DFT results

compound & case & theory & remark & IR intensity per cell from the dynamic dipole normal to the surface [km/mol] \\
\hline
α-cristobalite SiO2(101) with 4.9 single silanols per nm² & band of the antisymmetric Ir-C stretch of CH bonded to two C and Ir (mixed with the rock of CH2 bonded to two C; the lower in wavenumber of 2 such; one mode per cell) at the reacting site after the step O-H* + Ir(EtCp)(cod) → O-Ir(cod)* + EtCpH (cod = 1,5-cyclooctadiene), 1.6 nm² cell & r2SCAN+rVV10 & not checked against measurements; the product may have lower forms & 0.3 \\